{"formula": "H3O⁺-mediated hydrolytic cleavage of the Si–Si bond in the silicon model cluster SiH2(OH)-SiH3 in aqueous acid", "case": "reactants plus 3 explicit H2O, etchant conc. 1 M, direct non-adduct route", "xc": "r²SCAN-D4/SMD//B3LYP-D4", "remark": "this method missed its lab check; probably too high, as the hydronium must stay beside the bond", "Gibbs free energy of the reactant complex relative to the separated reactants at 25 °C [kJ mol⁻¹]": 26.9, "ΔG(separated reactants → TS, 25 °C) for concerted Si–O formation, Si–Si cleavage and 3 H transfers [kJ mol⁻¹]": 148.8, "ΔG(separated reactants → product complex) at 25 °C [kJ mol⁻¹]": -64.0}
{"formula": "ClF3 on GaN(0001), top Ga atoms three-quarters NH2-terminated and one-quarter NH3-terminated", "case": "coverage 0.95 per nm², reacted: split into F2Cl (unbound) and F (on N), 1 Cl-F bond opened", "xc": "HSE06-D3//r²SCAN+rVV10", "remark": "not checked against measurements; the slab has an unscreened polarization field; other products may be lower", "reactive adsorption energy relative to the gas-phase molecule (negative = exothermic) [eV]": -2.25}
{"formula": "monoclinic ZrO2", "sg": "P2_1/c, #14", "case": "substitutional calcium impurity at the zirconium site paired with a substitutional chlorine impurity at the oxygen site, O site (3 × Zr, 2.05–2.16 Å), q = -1", "xc": "r²SCAN", "remark": "such values missed their lab check, which had only other elements", "initial-state chemical shift of the zirconium 3d binding energy for one atom 2.8 Å from the centre of the defect, referenced to the perfect lattice [eV]": -0.17, "initial-state chemical shift of the zirconium 3d binding energy for one atom 2.9 Å from the centre of the defect, referenced to the perfect lattice [eV]": -0.07, "initial-state chemical shift of the zirconium 3d binding energy for one atom 4.0 Å from the centre of the defect, referenced to the perfect lattice [eV]": -0.34, "initial-state chemical shift of the zirconium 3d binding energy for one atom 4.2 Å from the centre of the defect, referenced to the perfect lattice [eV]": -0.32}
{"formula": "non-crystalline In2O3", "case": "O atom (bonded to 4 In; 2.75 Å from the defect) at an O vacancy holding one H (charge +1; as H on metal; the missing O was bonded to 4 In; nearest metals In at 2.1 Å, In at 2.1 Å, In at 2.4 Å, In at 2.5 Å and In at 3.5 Å)", "xc": "LAK on r²SCAN geometries", "remark": "such values missed their lab check; a learned potential made the glass", "¹⁷O quadrupolar coupling constant C_Q [MHz]": -1.95}